We ran DFT-r2SCAN on the fcc Cu Σ13 (431)[-111] symmetric tilt grain boundary containing Ni (solute on the Cu site 1.3 Å away from the interface plane, boundary area of 0.98 nm² per solute atom) (remark: this method missed its lab check) and found that its segregation energy relative to a substitutional site in bulk Cu (negative = favorable segregation) is 0.06 eV.
When one Ne atom in amorphous phase of InGaZnO4 (most stable site in a single supercell, center 2.53 Å from the nearest unperturbed host atom, shortest guest–host distance d(Ne–O) = 2.62 Å) is calculated with PBE0-D3(BJ) on r2SCAN+rVV10 geometries (remark: not checked against measurements; a learned potential made the glass), the solution energy (relative to the free gas, negative if bound) is 0.18 eV.
We ran HSE06-D3(BJ)//r2SCAN+rVV10 with a ωB97M-V cluster correction on the reaction O-Si(SiCl3)Cl2* + glycol → O-Si(SiCl3)Cl(OCH2CH2OH)* + HCl (co-reactant's ligand exchange; following O-H* + Si2Cl6 → O-Si(SiCl3)Cl2* + HCl; the grafted Si is bonded to one O of the surface; SiCl3 = trichlorosilyl) on α-cristobalite SiO2(101) surface with 4.9 single silanol groups/nm² (1.63 nm² surface cell) (remark: r2SCAN+rVV10 missed its lab check on barriers; a higher saddle may lie on the way) and found that its E_act (adsorbed reactants → TS) is 0.62 eV, its barrier height measured from the separated reactants is -0.36 eV, its reverse barrier from the adsorbed products is 0.49 eV and its overall ΔE‡ including the desorption step (greatest rise from any state to any that follows it) is 0.62 eV.
When Si2H6* dissociation to 2 SiH3* on the Si termination of NbSi2(10-12), precovered with 13.7 Si per nm² (1.53 nm² surface supercell) is calculated with optB88-vdW//rev-vdW-DF2 (remark: not checked against measurements; the layer has a lower arrangement that the search missed), the reaction energy relative to isolated adsorbed species, without coadsorbate interactions is -1.07 eV.
We ran r2SCAN+rVV10 on the band of the N-C stretch of CH3 bonded to N (mixed with the N-C stretch of CH2 bonded to N and Ru; one mode per cell) at the reacting site after the step NMe2* → MeN=CH2* + H* (earlier: NMe2 is adsorbed alone) on bare Ru(0001) (1.0 nm² cell) (remark: not checked against measurements; the product may have lower forms) and found that its infrared band strength per cell for out-of-plane polarisation is 5.6 km/mol.
We ran DFT-r2SCAN on an In atom (neighbours O at 2.04, 2.04, 2.10, 2.20 and 2.59 Å; nearest metal Zn at 3.00 Å; 2.74 Å from the defect) at an O vacancy (charge +2; the missing O was bonded to 4 In; nearest metals In at 2.6 Å, In at 2.7 Å, In at 2.7 Å, In at 2.8 Å and Zn at 3.4 Å) in amorphous In-Zn-O with In:Zn = 1:1 (remark: such values missed their lab check, which had only other elements; a learned potential made the glass; includes a lasting rearrangement of the glass) and found that its nuclear quadrupole interaction constant C_Q(¹¹⁵In) is 303 MHz and its η (EFG) is 0.46.
When an O atom (bonded to 4 Zn; 2.07 Å from the defect) at interstitial H (charge +1; as a hydroxyl; nearest metals Zn at 2.4 Å, Zn at 2.5 Å, Zn at 2.5 Å, Zn at 2.6 Å and Zn at 2.6 Å) in amorphous In-Zn-O with In:Zn = 1:5 is calculated with DFT-r2SCAN (remark: not checked against measurements; a learned potential made the glass; includes a lasting rearrangement of the glass; without the cell's charged background, about 0.2 eV higher per unit of positive charge; with the core hole its sign may differ), the O 1s XPS binding energy shift (initial-state approximation) referenced to the mean of all O sites in the defect-free film is -0.06 eV and the initial-state oxygen 1s core-electron binding energy minus that of the same atom without the defect is 0.13 eV.
When the Pt_{i} defect in In4AsP3 (space group P-43m) (ordered alloy) is calculated with DD-RSH-CAM (remark: a lower state may be missing; this method missed its lab check on levels), the spectral width of the emission at T = 300 K (e⁻ capture, initial q = +1) is 0.25 eV.
We ran DFT-r2SCAN on P on Ta's site in rock-salt TaC (space group Fm-3m) (remark: not checked against measurements) and found that its V_rel is -3.0 Å3, its slope of the defect formation energy versus biaxial strain in the (001) plane (tensile positive) is 105 meV/% and its strain coefficient of the formation energy for uniaxial stress along [100], tension positive is 45 meV/%.
We ran PBE0-D3(BJ)/SMD//B3LYP-D4 with 12 explicit outer waters on [Sn(H2PO4)(H2O)4]⁺(aq) + H2PO4⁻(aq) ⇌ [Sn(H2PO4)2(H2O)](aq) + 3 H2O (ligand, in any protonation state: phosphate) (remark: the same calculation in ωB97M-V/SMD missed its lab check; the method's mean absolute error on like measurements is 3.3 log units) and found that its log₁₀ K_bind (25 °C) is 1.9.
We ran r2SCAN on r2SCAN+rVV10 geometries on a surface O atom (bonded to 2 Zr, and to Mo of the adsorbate; 0.4 Å above the adsorbate-free surface's top heavy atom; one of 2 alike) beside reacted MoO2Cl2 (split into ClMoO2 (on O and Zr) and Cl (on Zr)) on clean (001) face of ZrO2 in the monoclinic phase (adsorption density 0.93 nm⁻²) (remark: the surface is metastable, as it has a lower form; other products may be lower) and found that its Bader charge on O in the ground state is -1.19 e, its final-state Bader charge of O, including the core-hole charge is -0.78 e and its spread of the O 1s initial-state shifts across like atoms (highest minus lowest) is 0.13 eV.
We ran r2SCAN+rVV10 on monolayer CuSbP2Se6 in the CuInP2S6 structure (relaxed from polar initial geometry, dipole pointing upward) (remark: not checked against measurements; another form is lower than the polar one) and found that its out-of-plane distance Δz between the two surface atomic planes is 3.56 Å, its out-of-plane 2D polarization (positive upward) is 2.35 pC/m and its electrostatic potential step ΔV (upper minus lower vacuum) is 0.265 V.
We ran BEEF-vdW on rev-vdW-DF2 geometries on an ordered monolayer of the amine C6H7N (R-NH2 → RNH2*, R = phenyl) on bare ZrN(100) surface (4.77 × 10¹⁴ molecules/cm², 2 per cell) (remark: this kind of calculation missed its lab check; such changes were mostly too negative; its size may be too small, as electrons may leak into the layer) and found that its ΔWF upon coating is -0.81 eV.
When the process SbH2(NiPr2)(g) + e⁻ → SbH(NiPr2)(g) + H⁺(g) + 2e⁻ is calculated with r2SCAN-D4//ωB97X-D3(BJ) (remark: not checked against measurements), the thermodynamic energy threshold E_thr at 0 K is 16.08 eV.
We ran DD-PBE0 on HSE06 geometries on the Ru_{i} defect in 4H-SiC (4H polytype, charge +1, spin 1/2, about Cs symmetry, nucleus: Si with 4 C at 1.78 to 2.01 Å and 1 Ru at 2.17 Å, 2.17 Å from the atom with the most spin, mean of 2 alike) (remark: the isotropic part lacks core polarization) and found that its ²⁹Si isotropic hf coupling (Axx + Ayy + Azz)/3 is -1.69 MHz and its ²⁹Si anisotropic HFCC A_aniso (A∥ = A_iso + 2A_aniso) is -6.81 MHz.
When the fifth intermediate in the aqueous cleavage of the Si-N bond of Si(NH2)2-NH in the ring Si(NH2)2NH(SiH2NH)3 (a cluster model of silicon nitride) by water (helped by H3PO4) (3 further explicit waters, etchant at 1 mol/L, associative path; at this point: adduct) is calculated with B3LYP-D4/C-PCM, the Si–N(leaving group) distance is 1.754 Å, the length of the new Si-O bond is 1.661 Å and the angle of the new bond relative to the bond to the leaving group is 118 deg.
We ran DFT-HSE06 on interstitial H in amorphous In-Hf-Zn oxide (In:Hf:Zn = 3:1:2) (mean over sites) (remark: a learned potential made the glass; not checked against measurements; some of its traps are shallow in r2SCAN, and may ionise in a larger cell) and found that its E_rel of OH next to two trapped electrons (charge -1, hydride taken as zero) is -0.34 eV.
When a vacuum-separated Hf0.5Zr0.5O2 (101) slab containing 6 cation planes and constructed from the tetragonal structure (space group P42/nmc) (indexed on a 3.6 × 3.6 × 5.2 Å cell, Hf and Zr in alternate planes, with 2 H2O taken up on each face, doped with 2 La for Hf and 1 O vacancy per 45 Å² cell, dopants in the second cation layer at the face with the higher vacuum level before doping) is calculated with r2SCAN+rVV10 (remark: this method missed its lab check; the doped film is only metastable with the dopants in the middle), the E_seg(La) relative to mid-slab sites (negative if the segregated site is preferred) is -0.153 eV per La.
When an O atom (neighbours In at 2.16 Å (which has 6 O), In at 2.19 Å (6 O), In at 2.19 Å (4 O), In at 2.35 Å (6 O); 2.59 Å from the defect) at interstitial H (charge -1; as H on metal; nearest metals In at 1.9 Å, In at 2.7 Å, In at 2.9 Å, In at 3.1 Å and In at 3.2 Å) in amorphous In2O3 is calculated with r2SCAN ΔSCF (remark: not checked against measurements; a learned potential made the glass; usually not the lowest form at this charge; without the cell's charged background, about 0.2 eV higher per unit of positive charge), the EB(O 1s) − ⟨EB(O 1s, defect-free film)⟩ is -0.06 eV.
We ran DFT (LDA) on wurtzite AlN with Mg on 25% of the cation sites and Zr on 25% of the cation sites, with the dopants confined to every second basal plane (stress-free, Al24Mg12Zr12N48 cell, uniform polarization reversal through the layered hexagonal structure) (remark: not checked against measurements) and found that its ferroelectric switching barrier is 36.4 meV per formula unit, its energy of the polarization-reversed state with respect to the starting state, for a fixed dopant arrangement is 0.0 meV per formula unit and its Ps = ΔP/2 along the c axis is 110.1 μC/cm².
We ran optB88-vdW//rev-vdW-DF2 on the surface reaction SiBr2Cl(ads) → SiBrCl(ads) + Br(ads) on ScSi(010) with mixed Sc/Si termination (c < a < b) (remark: not checked against measurements) and found that its reaction energy relative to isolated adsorbed species, without coadsorbate interactions is -1.32 eV.
We ran harmonic transition-state theory on rev-vdW-DF2 on SiCl3F* → SiCl2F* + Cl* on Si-terminated HfSi(210) (b < c < a) (remark: this method missed its lab check on barriers; the saddle is mainly another motion than the bond's breaking) and found that its 200 °C forward rate constant, log10(k/s⁻¹) is 10.6, its 300 °C forward rate constant, log10(k/s⁻¹) is 10.9, its 400 °C forward rate constant, log10(k/s⁻¹) is 11.1, its log10 of the reverse rate constant in s⁻¹ at 300 °C, per site at unit coverages is -8.1 and its log10 of the reaction probability per gas-surface collision at 300 °C is -0.6.
When Al at the Σ3 (111)[1-10] symmetric tilt grain boundary in bcc W (one solute atom per 0.70 nm²) is calculated with DFT-r2SCAN (remark: not checked against measurements), the energy change on moving the solute from a substitutional site in bulk W to the free-surface site where cleavage leaves it is -1.42 eV.
When the formation of Ru(C2H5)Cl4I from RuCl4 and CH3CH2I by gas-phase oxidative addition is calculated with ωB97M-V//ωB97X-D3(BJ) (ωB97X-V for some structures) (remark: this method missed its lab check on transition metals' reaction enthalpies; a ground state's spin is unsure; spin-contaminated; a species has a lower, rearranged form; a species is a high-lying triplet, not what would really form), the ΔH_rxn at 298 K is 79.7 kJ/mol, the Gibbs free energy of reaction at 100 °C and 1 bar is 135.4 kJ/mol, the Gibbs free energy of reaction at 200 °C and 1 bar is 151.1 kJ/mol, the Gibbs free energy of reaction at 300 °C and 1 bar is 166.7 kJ/mol and the Gibbs free energy of reaction at 400 °C and 1 bar is 182.1 kJ/mol.
When adsorbed RhCl(CO)2 on Rh(211) with preadsorbed B at 10.3 atoms/nm² (1.07 nm² surface supercell) is calculated with r2SCAN+rVV10//rev-vdW-DF2 (remark: the same calculation in rev-vdW-DF2 missed its lab check on clean surfaces; it may split as it lands; an adsorbed state may be short-lived; the slab's lower magnetic state isn't used), the weakening of adsorption relative to the clean surface (positive if weaker) is 0.44 eV.
We ran DFT-HSE06 on F_{O}–V_{Mg} in rock-salt MgO (charge +1, spin 1, about Cs symmetry, nucleus: O with 5 Mg at 2.12 to 2.23 Å, with the most spin) (remark: HSE06, which gave the structure, may spread the hole too far) and found that its ¹⁷O principal hyperfine coupling constant (smallest in magnitude) is 33.0 MHz, its ¹⁷O principal hyperfine coupling constant (middle by magnitude) is 34.5 MHz, its oxygen-17 hyperfine interaction tensor eigenvalue farthest from zero is -136 MHz and its core-polarisation term of the isotropic ¹⁷O HFCC is 48.1 MHz.
When an O atom (bonded to 1 In and 3 Zn; 3.60 Å from the defect) at an O vacancy (charge 0; the missing O was bonded to 2 In and 1 Zn; nearest metals Zn at 1.6 Å, In at 1.7 Å, In at 1.8 Å, In at 3.3 Å and Zn at 3.6 Å) in amorphous In-Zn-O with In:Zn = 1:2 is calculated with DFT-r2SCAN (remark: not checked against measurements; a learned potential made the glass; with the core hole its sign may differ), the O 1s XPS binding energy shift (initial-state approximation) referenced to the mean of all O sites in the defect-free film is 0.27 eV and the initial-state oxygen 1s core-electron binding energy minus that of the same atom without the defect is -0.15 eV.
We ran r2SCAN-D4/SMD//B3LYP-D4 on the aqueous oxidation of the Si-Si bond of SiH3-SiH3 (a cluster model of silicon) by H2O2 with HCl (stepwise oxidation by 1 molar preassociated etchant with 3 added explicit waters) (remark: this method missed its lab check; the vibrations don't confirm a saddle) and found that its maximum Gibbs energy rise from the reactants or any minimum to a later transition state at 25 °C is 130.6 kJ/mol and its per-bond log10 TST rate (rate in s⁻¹) for 1 M preassociated etchant at T = 25 °C is -10.1.
When vanadium in an interstitial position in Ge-I (at the measured lattice, charge +1, spin 2, about Td symmetry, nucleus: Ge with 4 Ge at 2.43 to 2.51 Å and 1 V at 2.57 Å, 2.57 Å from the atom with the most spin, mean of 4 alike) is calculated with DFT-HSE06 (remark: a mean over unlike nuclei or directions), the spin density integrated over the atom's Voronoi cell is 0.054 electrons, the s-orbital spin population in the atom's PAW sphere is -0.005 electrons and the d-projected spin magnetization within the atom's PAW sphere is 0.013 electrons.
We ran BEEF-vdW on rev-vdW-DF2 geometries on an ordered monolayer of the phosphonic acid C8H19O3P (R-PO(OH)2 → RPO3H* + ½ H2, R = octyl) on uncoated θ-TaN(0001) whose outermost layer is Ta (3.84 × 10¹⁴ molecules/cm², 2 per cell) (remark: not checked against measurements) and found that its φ (uncoated substrate) is 5.25 eV.
When the Ni_Mo + C_i defect complex in Mo (space group Im-3m) (1.83 Å pair in a 108-site cell, 4 host atoms common to both first shells, C–Mo coordination number 5) is calculated with PBEsol on rescaled r2SCAN geometries (remark: not checked against measurements; the interaction reaches far, so further shells and periodic images may matter), the binding energy (positive for attraction) is 1.162 eV.
We ran PBEsol ΔSCF on HSE06 geometries on a Si atom (bonded to 3 O at 1.62 to 1.67 Å and 1 Si at 2.49 Å; 1.3 Å from the defect's centre; 4.6 Å into the amorphous SiO2 from the interface at the C face (000-1) of 4H-SiC) at an O vacancy (charge 0; 4.3 Å into the amorphous SiO2 from the interface at the C face (000-1) of 4H-SiC) in a stack of SiO2 on the polar faces of 4H-SiC (remark: atoms' shifts narrowly missed their lab check; one small model of the interface; the frozen core made Si's shifts 12% too large in test molecules; includes this model's interface dipole) and found that its Si 2p BE shift (reference: mean peak position inside defect-free 4H-SiC) is 2.07 eV, its Si 2p ΔBE (initial-state part, ref. mean BE inside 4H-SiC without the defect) is 1.06 eV and its core-hole relaxation contribution to the Si 2p chemical shift vs. the defect-free 4H-SiC interior average is 1.01 eV.